Calculated properties

crystal  symmetry  system  functional  result
ordered Sn0.25Ge0.75  Cmcm  Va_Ge⁰ (next to 2 Ge and 2 Sn), 32-atom cell  DFT-r2SCAN  average outward movement of the atoms coordinating the defect site -0.326 Å; maximum change in position of a host atom 0.452 Å
YCu4  I4/mmm  (001) surface, 6.7 Å film  DFT-r2SCAN  ⟨d_NN⟩ 2.441 Å; distance between the top and bottom atomic planes of the slab 4.529 Å; shortest interatomic distance 2.346 Å